First-principles data

formula	symmetry	case	functional	band gap of the paramagnetic state from DMFT [eV]	m*/m<sub>band</sub> (DMFT)	Sommerfeld parameter γ per f.u. in dynamical mean-field theory (DMFT) [mJ/(mol K²)]	largest long-lived local moment along one axis in paramagnetic DMFT [μ_B]	maximum DMFT instantaneous local moment √⟨m_z²⟩ [μ_B]
LaCo	R-3m	double counting: fixed, kelvin: 600	PBEsol+DMFT at 600 K with a fixed double counting, paramagnetic	0.0	1.5	13.4	0.4	1.51
LiNi<sub>3</sub>C	Pm-3m	double counting: fixed, kelvin: 600	PBEsol+DMFT at 600 K with a fixed double counting, paramagnetic	0.0	1.4	30.0	0.1	1.03